Crystal  Space group  Theory  Result
SrCaPdAu  Amm2  r2SCAN  density of electronic states at ε_F 0.40 per eV per atom
orthorhombic CeIn2Pd3  Pnma, no. 62  r2SCAN  volume-specific absorption cross-section σ_abs/V of a small sphere in H₂O (400–700 nm) 17 μm²/μm³; volume-specific absorption cross-section σ_abs/V of a small sphere in H₂O (700–1350 nm) 5.9 μm²/μm³
orthorhombic Br5CaCuNa2  Cmc21, no. 36  r2SCAN+rVV10 shifted to the HSE06 gap  absorption threshold for vertical transitions at α = 1 μm⁻¹ 3.88 eV; computed excess of the optical onset over the energy gap 0.24 eV; absorption threshold for vertical transitions at α = 10 μm⁻¹ 5.30 eV; α_direct at λ = 589 nm 0.00 per μm; ideal PCE at 0.5 μm absorber thickness (direct transitions only) 0.4 %
orthorhombic As2Cs2Pd  Cmcm, no. 63  r2SCAN+rVV10  n(As 4p) per atom summed over filled states 3.9; centroid of the occupied As 4p PDOS (E_VBM = 0) -2.24 eV
SrYAuS3  Cmcm  r2SCAN  ΔE(VB1–VB2) 0.00 eV
RbGeVBr6  P312  r2SCAN+U+rVV10 shifted to the HSE06 gap  static index of refraction (electronic only) 2.05; high-frequency dielectric constant 4.19; refractive index at 589 nm 1.75; birefringence Δn at long wavelengths 0.210; double refraction for 589 nm light 0.352; absorption threshold for vertical transitions at α = 1 μm⁻¹ 1.67 eV
trigonal Br9Sb2  P-3m1, no. 164  r2SCAN+rVV10  mean atomic volume 40.1 Å^3/atom
monoclinic CrI6In  C2, no. 5  r2SCAN+U+rVV10  computed lowest direct bandgap 1.44 eV; computed E_g (with SOC) 1.15 eV
monoclinic CS3Ti3  P21/m, no. 11  r2SCAN  R(450 nm) 31 %; R(550 nm) 38 %; R(633 nm) 42 %; R(650 nm) 42 %
Zr2Pd2Ag2InAl  P-4m2  r2SCAN  Al quadrupolar coupling constant C_Q (absolute value) 1.12 MHz; highest zero-field quadrupole resonance frequency of the Al nuclei 0.337 MHz
C7H2BrCl2N  P21/c  r2SCAN+rVV10  conduction-band density-of-states effective mass 11 m_e; effective density of states at the conduction band edge at 300 K 9e+20 cm⁻³; energy distance from the lowest conduction band to the next 0.00 eV; effective mass of a hole (m*_h) 7.9 m_e; density of states effective mass of holes 8.3 m_e; effective density of states in the valence band at 300 K 6e+20 cm⁻³
CeIr3  P63/mmc  r2SCAN  net spin moment 0.02 μB per atom